DFT results

We ran r2SCAN on VCsS₂ in C2/c and found that its density is 3.232 g/cm³, its mean distance to the nearest neighbour is 2.631 Å, its lattice constant a is 7.598 Å, its lattice constant b is 12.38 Å, its lattice constant c is 5.847 Å and its β of the conventional cell is 112.1 °.
When MnCrCaP₂ in I4̄m2 (+1.5% biaxial strain in the (100) plane) is calculated with r2SCAN (remark: doubtful), the lowest optical phonon at the zone centre (negative if imaginary) is 128.9 cm⁻¹.
When CuPt-ordered Ga₀.₅Al₀.₅As in R3m is calculated with r2SCAN, the lattice constant a is 4.012 Å, the lattice constant c is 19.65 Å, the density is 4.485 g/cm³, the mean distance to the nearest neighbour is 2.455 Å, the shortest distance from As to its first shell of neighbours is 2.453 Å and the longest distance from As to its first shell of neighbours is 2.459 Å.
We ran HSE06 on Mo3Pt2Cu3 in P-4m2 and found that its density of states within about 0.2 eV of the Fermi level is 0.441 states/eV per atom.
We ran PBEsol on PdTa₃ in Cmmm and found that its volume is 16.8 Å³ per atom.
We ran PBEsol on half-Heusler TiPtGe in F-43m (+1.6% biaxial strain in the (001) plane, other dimensions held) and found that its calculated smallest direct gap is 1.724 eV.
When IrTaHf₂O₈ in Cmm2 is calculated with r2SCAN (remark: without LO-TO splitting), the top optical phonon is 814 cm⁻¹.
We ran GFN1-xTB (tight binding) on AgCu₃Cl₄ in I4̄2m (-1.6% biaxial strain in the (001) plane) (remark: without LO-TO splitting) and found that its top optical phonon is 254 cm⁻¹.
When NiZr₄Ge in I422 is calculated with PBEsol, the calculated band gap is 0.00 eV.
When TaAu5 in C2/m is calculated with EAM (force field) (remark: doubtful: it relaxed to a cell whose proportions differ from the given one's by over 8%; without LO-TO splitting), the top optical phonon is 126 cm⁻¹.
We ran OFR2 on Rb2TaSI5 in I4mm and found that its volume is 38.3 Å³ per atom.
We ran HISS+SOC on ScHgRbF₆ in P312 and found that its elastic constant C13 is 16.21 GPa, its elastic constant C33 is 22.35 GPa, its elastic constant C44 is 10.13 GPa, its Poisson's ratio (Hill average) is 0.332, its longitudinal speed of sound in a polycrystal is 3.101 km/s and its transverse speed of sound in a polycrystal is 1.555 km/s.
When SrCu2SiS3Se in P1 (+1.6% biaxial strain in the (001) plane, other dimensions held) is calculated with r2SCAN, the energy relative to the unstrained cell is 4.911 meV/atom and the mean in-plane stress, positive in tension is 2.244 GPa.
When KCP in Cc is calculated with PBEsol, the highest zone-centre vibration of the computed cell is 1218 cm⁻¹.
We ran HSEsol on Mg₄Au in I4/mmm (remark: doubtful: it relaxed to a cell whose proportions differ from the given one's by over 8%) and found that its lowest optical phonon at the zone centre (negative if imaginary) is 83.39 cm⁻¹.
When Ba₂H₂O₂ClBr in P3m1 is calculated with HSE06, the calculated smallest direct gap is 5.848 eV.
When TaMoS3Te in P3m1 is calculated with SCAN+rVV10, the density of states within about 0.2 eV of the Fermi level is 0.439 states/eV per atom.
We ran r2SCAN on copper aluminum diselenide in P4₂/m (+2.25% biaxial strain in the (001) plane, other dimensions held) and found that its lowest optical phonon at the zone centre (negative if imaginary) is 53.27 cm⁻¹.
When ZrCaP₂O₈ in C2/m is calculated with HSE06+BSE, the binding energy of the lowest direct exciton is 1.023 eV, the energy of the lowest bright exciton is 4.710 eV and the refractive index at 589 nm with excitons is 1.830.
We ran PET-OMat-S (machine-learned potential) on CrTa₅ in C2/m (-1% uniaxial strain along [001]) (remark: without LO-TO splitting) and found that its top optical phonon is 218 cm⁻¹.
We ran Stillinger-Weber (force field) on HgZnSTe in Pmm2 and found that its lowest optical phonon at the zone centre (negative if imaginary) is 34.81 cm⁻¹.
We ran PET-MAD-S 1.6 (machine-learned potential) on Mg₂Cd₂SSe₃ in Amm2 and found that its energy of formation is -1.15 eV per atom.
When Sn₂Zr₃HfN₂ in P3m1 is calculated with mBEEF, the calculated band gap is 0.00 eV.
We ran mBJ on Cd₅PbTe₆ in R3 and found that its calculated band gap is 1.26 eV.